Computed values

HfSnSiGeO8 in I-4m2, tetragonal; DFT (LDA); electron band mass 0.35 m₀
PbSi4C7 in P-6, hexagonal, P = 1 GPa; PBE+D3(BJ); calculated band gap 0.25 eV
W3MoGe3Si5 in Cm, monoclinic, [001] axis strained uniaxially by -0.8%; CHGNet 0.3.0 (machine-learned potential); mean atomic volume 14.5 A^3/atom
ordered PbTe0.5S0.5 in P4/mmm, tetragonal, P = 1 GPa; PET-OMat-S (machine-learned potential); mean atomic volume 30.9 A^3/atom
ordered Zr0.25Ti0.75O2 in C222, orthorhombic; DFT (PBE); unit-cell parameter a 5.448 Å; b lattice parameter 10.03 Å; c-axis length 5.456 Å; crystal density 4.042 g/cm3; average nearest-neighbour interatomic distance 1.956 Å; minimum first-shell coordination distance d_min of O 1.926 Å
Hf8C3N3 in C2/m, +2% biaxial strain in the (001) plane, other dimensions held; optB88-vdW; calculated band gap 0.00 eV
ordered NiGe0.5Si0.5 in Pmc2_1, orthorhombic, (100)-plane biaxial strain: -1%; DFT (PBE); unit-cell parameter a 3.489 Å; b lattice parameter 5.678 Å; c-axis length 5.202 Å; crystal density 7.029 g/cm3; average nearest-neighbour interatomic distance 2.313 Å; minimum first-shell coordination distance d_min of Si 2.286 Å
NaCl-type InTe, under uniaxial strain of -3% in the [001] direction, other dimensions fixed; DFT (PBE) (remark: doubtful); total energy per atom referenced to zero strain 8.342 meV per atom
ordered Si0.5Ge0.5 in Pmma, orthorhombic; DFT (PBEsol); Hill shear modulus 55.92 GPa; VRH Young's modulus 136.4 GPa; ΔE relative to Cm 0.74 meV per atom
DyAl2 in Fd-3m; DFT (r2SCAN); mean atomic volume 20.3 A^3/atom
CuGaO2 in P3m1, trigonal, P = 2 GPa; DFT (PBE); Fermi-surface average of v_F 1.339 10⁵ m/s; spin polarization ratio near the Fermi energy -26.63 %; maximum local spin moment 0.128 Bohr magnetons
WC-type NbN, [0001] axis strained uniaxially by +1%; WC; density of states within about 0.2 eV of the Fermi energy 0.111 states/eV per atom; total energy per atom referenced to zero strain 2.454 meV per atom; stress along the uniaxial loading direction (positive for tension) 7.478 GPa
CaPbTi2O6 in P4mm, tetragonal; DFT (PBEsol); mean atomic volume 12.0 A^3/atom
PtPd2NiSi4 in Pm, -1% biaxial strain in the (001) plane; DFT (PBE); mean atomic volume 14.4 A^3/atom
CaZn2P2 in P-3m1, trigonal, [0001] axis strained uniaxially by -3%; DFT (PBEsol); total energy per atom referenced to zero strain 6.412 meV per atom; stress along the uniaxial loading direction (positive for tension) -3.591 GPa
Ta2NbN3 in P-6, hexagonal, +2% biaxial (10-10) strain at constant perpendicular cell length; DFT (PBEsol) (remark: doubtful: the average over energy may be far from the value at the Fermi level itself, and can even change the other way); density of states within about 0.2 eV of the Fermi energy 0.115 states/eV per atom